Simulation summary

The (100) surface plane of Hf2 Pd1 (I4/mmm, tetragonal) (9.8 Å thick) was studied in PBE, where its theoretical band gap equals 0.00 eV.